am-InGaZnO4, Ga atom (bonded to 5 O at 1.82 to 2.28 Å), melt-quench model no. 2, without defects
functional: r2SCAN with semicore states
remark: such values missed their lab check; a learned potential made the glass
C_Q(⁷¹Ga): 24.5 MHz